HSE06 on r2SCAN geometries gives an O atom (bonded to 3 Ga at 1.84 to 1.97 Å) in amorphous 1:4:1 indium-gallium-zinc oxide (defect-free, melt-quenched sample 7) (remark: such values missed their lab check; a learned potential made the glass) a quadrupole coupling C_Q of ¹⁷O of 4.89 MHz.
PBE0-D3(BJ)//ωB97X-D3(BJ) predicts that the gas-phase dissociation TaCl4(Me-amd) → TaCl4 + Me-amd (Me-amd: N,N'-dimethylacetamidinato) (remark: not checked against measurements) has a bond dissociation energy at 0 K of 3.99 eV.
r2SCAN-D4/SMD//B3LYP-D4 gives the reaction of H3PO4 with Si(OH)3–OSi(OH)3 (model compound for SiO2) that cleaves the Si–O linkage in aqueous solution (without additional explicit water molecules, etchant 1 mol L⁻¹, associative route other than the lowest path found) (remark: this method missed its lab check) a Gibbs energy barrier at 25 °C (largest rise from the reactants or any minimum reached first) of 88.8 kJ/mol.
ωB97X-D3(BJ) predicts that the first-order saddle point on the gas-phase protolysis pathway from IrClF5 + HCl to IrCl2F4 + HF (quartet path, step 2 of 2) has a magnitude of the imaginary frequency of 109 cm-1, a total Hirshfeld charge on the first reactant's atoms of -0.23 e and a net spin population on the first reactant's atoms of 2.07.
r2SCAN+rVV10//rev-vdW-DF2 gives HCHO adsorbed on Mo(110) precovered with 1.7 C6H6 per nm² (1.75 nm² cell) (remark: the same calculation in rev-vdW-DF2 missed its lab check on clean surfaces; the clean surface's cell may differ in width) a change in adsorption energy from the clean surface (positive if weaker) of 0.00 eV.
HISS gives N_i near the a-SiO2/a-InGaZnO4 interface (1.8 Å into the amorphous InGaZnO4 from interface 2, bonded to 1 Ga + 2 O at charge +3, bonded to 1 In + 1 O + 1 Si + 1 Zn at charge -1, Fermi level at the VBM of amorphous InGaZnO4, against N2 molecules) (remark: one site in one model; includes a wider rearrangement of the stack; its depth differs with its charge; not checked against measurements) a formation energy (charge -1) of 7.08 eV.
harmonic transition-state theory on optB88-vdW//rev-vdW-DF2 gives the reaction ZrF2* → ZrF* + F* on Al-terminated D023-ZrAl3(110) (remark: the same calculation in rev-vdW-DF2 missed its lab check on barriers; the saddle has no imaginary mode on a rigid slab) a log10 of the forward rate constant in s⁻¹ (200 °C) of 3.7, a log10 of the forward rate constant in s⁻¹ (300 °C) of 5.3, a log10 of the forward rate constant in s⁻¹ (400 °C) of 6.4 and a log10 of the backward rate constant in s⁻¹ (300 °C, per site at unit coverages) of 6.6.
r2SCAN+rVV10 gives the reaction O-AlMe2* + tBuOH → O-AlMe(OtBu)* + CH4 (co-reactant's ligand exchange; following O-H* + AlMe3 → O-AlMe2* + CH4; the grafted Al is bonded to one O and one OH of the surface) on α-cristobalite SiO2(101) surface with 4.9 single silanol groups/nm² (periodic cell with a 1.63 nm² cross section) a lower bound on the transition state's imaginary frequency of 1171 cm-1.
rev-vdW-DF2 gives the band of the umbrella of GeH3 bonded to Si (2 modes per cell) at the reacting site after the step Ge2H6(g) → GeH3* + GeH3* (at two neighbouring top atoms (bare Si and bare Si)) on Si(111) with adsorbed H covering the rest of the surface (lateral cell size 1.2 nm²) (remark: the product may have lower forms) a harmonic wavenumber (intensity-weighted mean) of 758 cm-1.
B3LYP-D4/C-PCM predicts that the second transition state in the aqueous cleavage of the Si-H bond of SiH2(NH2)-H (a cluster model of hydrogen-rich nitride or polysilazane) by water (3 further explicit waters, in pure water, associative path; at this point: Si-H breaks and 2 H transfers) has a Si-H distance (bond to the leaving group) of 1.964 Å and a magnitude of the imaginary frequency of 762 cm-1.
PBEsol gives the (10-11) surface of Co (space group P63/mmc) (16.9 Å slab, relaxed in the 1×1 cell, cut between atomic planes 1.56 Å apart, for the outermost Co atom) an outward displacement from the bulk site of -0.04 Å, a lateral displacement from the bulk site of 0.00 Å, a Bader charge of -0.01 e, a shortest Co-Co distance of 2.38 Å and an atomic magnetic moment of 1.81 μB.
HSE06-D3(BJ)//r2SCAN+rVV10 gives the etch step *HfF4 + HCl(g) → *HfF4-Cl + H (on 1 O), where Cl is shared with Hf (HCl splitting its H-Cl bond) on amorphous HfO2 with 6.7 F/nm² (starting geometry around one Hf atom: Hf-O bonds of 1.96, 2.03, 2.03 Å, Hf-F bonds of 2.16, 2.18, 2.25, 2.43 Å, in a cell of 1.19 nm²) (remark: not checked against measurements; one patch of a glass that a learned potential made; one site of one small amorphous model; the surface is metastable, as it has a lower form) an adsorption energy before reaction (negative if bound) of -0.70 eV.
rev-vdW-DF2 predicts that HN(CH3)2 on the Al-terminated (100) surface of NiAl has a shortest bond from adsorbate N to surface Al of 2.09 Å and a C-N bond length within the adsorbate of 1.49 Å.
HSE06 ΔSCF on r2SCAN+rVV10 geometries gives a C atom (in C4F3; bonded to F and C, and to N of the surface) of reacted hexafluorobutadiene (split into 3 × F (on Al) and C4F3 (on Al and N)) on clean AlN(10-10) (coverage = 1.08/nm2) (remark: its lab check passed, but had no case like this; other products may be lower; less sure, as electrons probably drifted into a level that the hole pulls down) a core-level C 1s binding energy (from the vacuum level of the adsorbate-free surface, calibrated to one measured line) of 293.61 eV.
ωB97M(2) with measured sublimation enthalpies and rev-vdW-DF2's formation energy of the solid predicts that the reaction 3 Mo((CH3)3CN)2(N(CH3)2)2(g) + 5 SiCl4(g) → Mo3Si(s) + 6 CH3C(CH2)CH3(g) + 6 CH3NCH2(g) + 4 SiCl2(g) + 3 N2(g) + 12 HCl(g) (remark: the same calculation in ωB97M-V missed its lab check) has a reaction enthalpy at 298 K of 21.91 eV.
LAK on r2SCAN geometries gives heavily Se-doped 4H-SiC (P6_3mc) with 2.78% substitution on the C sublattice (1.3×10²¹ cm⁻³) (neutral dopants in a periodic cell, on a hexagonal site adjacent to 4 Si, pure-host r2SCAN lattice, site symmetry m, spin-orbit coupling excluded) (remark: not checked against measurements) a calculated band gap of the undoped host of 3.008 eV.
r2SCAN+rVV10 on r2SCAN geometries predicts that an extra Pt atom in organosilicate glass (SiCOH), CH2 bridge fraction 25% (Fermi level in the centre of the gap) (remark: not checked against measurements; the glass is a bond-switching model) has a most stable charge state of 0.00 e.
optB88-vdW//rev-vdW-DF2 gives the reaction RuCp2* → Ru(cyclo[CCHCHCHCH])(Cp)* + H* on Ru(0001) precovered with 3.8 CO per nm² (simulation cell of 1.59 nm² in the surface plane) (remark: the same calculation in rev-vdW-DF2 missed its lab check on clean surfaces' barriers) an activation barrier from the adsorbed reactant of 0.34 eV and an energy of the transition state less that on the clean surface, both relative to the gas of -0.35 eV.
r2SCAN+rVV10 on rescaled r2SCAN geometries predicts that a F_i center in orthorhombic molybdenum mononitride (space group Pnma, #62) (stablest site, F surrounded by 3 Mo and 4 N atoms, host N shifted off lattice sites, F reservoir: F2 gas) (remark: not checked against measurements; the defect's cell may have distorted, which slightly raises its energy) has a solution energy (without zero-point energy) of 1.51 eV and a solution energy (with zero-point energy from r2SCAN) of 1.57 eV.
rev-vdW-DF2 gives the band of the umbrella of CH3 bonded to Si (2 modes per cell) at the reacting site after the step O-H* + O-SiMe2(NMe2)* → (O)2SiMe2* + HNMe2 (earlier: SiMe2(NMe2)2 binds at O-H and loses NMe2 as HNMe2) on hydroxylated α-Al2O3(0001) with a bridging OH density of 15.3 nm⁻² (lateral cell size 1.4 nm²) (remark: such values missed their lab check in r2SCAN+rVV10; the product may have lower forms) a harmonic wavenumber (intensity-weighted mean) of 1230 cm-1.
r²SCAN gives an O atom (bonded to 2 In and 2 Zn at 1.94 to 2.22 Å) in amorphous In-Zn oxide (In:Zn = 2:1) (defect-free, quenched sample 7) (remark: such values missed their lab check; a learned potential made the glass) a quadrupole coupling C_Q of ¹⁷O of 1.96 MHz and a field-gradient asymmetry η of 0.09.
r2SCAN+rVV10//rev-vdW-DF2 predicts that CH3 on Co/Si-terminated CoSi(100) with 0.6 iPr-dad nm⁻² preadsorbed (1.56 nm² cell, iPr-dad: 1,4-diisopropyl-1,4-diazabutadiene) (remark: the same calculation in rev-vdW-DF2 missed its lab check on clean surfaces; the energy of spin polarization is rev-vdW-DF2's; the slab's lower magnetic state isn't used) has an adsorption energy (negative if bound) of -2.28 eV.
r2SCAN+rVV10 gives the reaction H* + H* → H2(g) (recombinative desorption) at neighbouring atoms of two dimers in one row (Ge-H and Si-H) on hydrogen-terminated Ge(001)-2×1 surface (2.56 nm² slab cell) a H-H distance at the transition state (a bond that the reaction forms) of 0.82 Å, a Ge-H distance at the transition state (a bond that the reaction breaks) of 2.23 Å, a Si-H distance at the transition state (a bond that the reaction breaks) of 2.14 Å and a lower bound on the transition state's imaginary frequency of 59 cm-1.
LAK on r2SCAN geometries predicts that an O atom (bonded to 3 In and 1 Ga; 2.65 Å from the defect) at an O vacancy with one H 2.6 Å away (charge -1; as H on metal; the missing O was bonded to 3 In and 1 Zn; the metals nearest to the vacant site are Ga at 1.7 Å, In at 1.7 Å, In at 2.5 Å, In at 2.9 Å and Zn at 3.2 Å) in amorphous 4:1:1 indium-gallium-zinc oxide (remark: such values missed their lab check; a learned potential made the glass; metals trap two of the electrons, and in HSE06 such forms are almost never as stable as charge +1) has a quadrupole coupling C_Q of ¹⁷O of 2.42 MHz.
RPBE predicts that a Be_Ti center in rock-salt titanium mononitride (space group Fm-3m, #225) (remark: not checked against measurements) has a relaxation volume of -2.7 Å³, a slope of the formation energy with tensile biaxial strain in the (001) plane of 68 meV/% and a slope of the formation energy with tensile strain under uniaxial stress along [100] of 28 meV/%.
r2SCAN on r2SCAN+rVV10 geometries gives a surface Ti atom (bonded to 2 H and 9 Ti, and to C of the adsorbate; 0.2 Å above the adsorbate-free surface's top heavy atom; one of 2 alike) beside reacted SiMe3(NHSiMe3) (split into C6H12NSi2 (on Ti) and 7 × H (on Ti)) on bare (0001)-oriented titanium surface (coverage = 0.84/nm2) (remark: other products may be lower) a Bader charge of Ti (ground state) of 0.80 e, a Bader charge of Ti (with the core hole, counting its charge) of 0.19 e and a range of the initial-state Ti 2p3/2 shifts over the like atoms (highest less lowest) of 0.19 eV.
r2SCAN+rVV10 with HSE06 band edges gives a Sb_Se center in tetragonal MgSe2Zn (space group P-4m2, #115) (chemically ordered alloy) (remark: the host's gap may be too narrow; this method missed its lab check) a transition level above valence band (+1/0) of 0.62 eV, a transition level below conduction band (+1/0) of 2.33 eV, a transition level above valence band (0/-1) of 1.61 eV and a transition level below conduction band (0/-1) of 1.33 eV.
rev-vdW-DF2 gives OH on S's site in free-standing monolayer GeS (puckered) (remark: a lower bound, as the guest's own compounds aren't counted; not checked against measurements) a formation energy when neutral (Ge-rich, with O from O2 gas and H from H2 gas) of -1.15 eV and a formation energy when neutral (S-rich, with O from O2 gas and H from H2 gas) of -0.69 eV.
r²SCAN predicts that one impact of a neutral 5 eV F atom on bare amorphous InGaZnO4 (incidence along the normal, b = 1.69 Å to O at the top and b = 0.10 Å to In at depth 1.2 Å below the top, aimed 0.1 Å from the highest In atom, slab at 0 K, when the force on the projectile is greatest) (remark: not checked against measurements; one trajectory, not a mean; a learned potential made the glass) has a potential energy (relative to the slab at rest and the projectile far away) of 3.51 eV.
PBEsol predicts that randomly placed Ge atoms on Al sites in Al3Sc (space group Pm-3m) (2.9 per 100 lattice sites, or 4% of the Al sites) has a density of 3.23 g/cm³ and a volume change from the perfect crystal with as many sites (uncertain by 0.5 points or more) of -0.5 %.
HSE06 on r2SCAN geometries predicts that an O atom (neighbours In at 2.05 Å (which has 4 O), In at 2.11 Å (6 O), In at 2.13 Å (4 O); 2.97 Å from the defect) at an O vacancy with one H 3.7 Å away (charge -1; as H on metal; the missing O was bonded to 2 In and 1 Ga; the metals nearest to the vacant site are In at 2.0 Å, In at 2.0 Å, In at 3.4 Å, In at 3.4 Å and In at 3.5 Å) in amorphous InGaO_x (In/Ga = 3/1) (remark: such values missed their lab check; a learned potential made the glass; metals trap two of the electrons, and in HSE06 such forms are almost never as stable as charge +1) has a quadrupole coupling C_Q of ¹⁷O of 5.60 MHz and a field-gradient asymmetry η of 0.38.
rev-vdW-DF2//r2SCAN+rVV10 gives the etch step *WBr4 + *Br → WBr5(g) (the W is an adatom, and takes Br from the terrace) on W(110) at a terrace loading of 3.5 Br/nm² (lateral cell area of 1.13 nm²) (remark: not checked against measurements; other bonds change too; the open-shell product is less sure) a reaction energy (to the separated products) of 6.74 eV and a desorption energy of the gaseous product of 5.93 eV.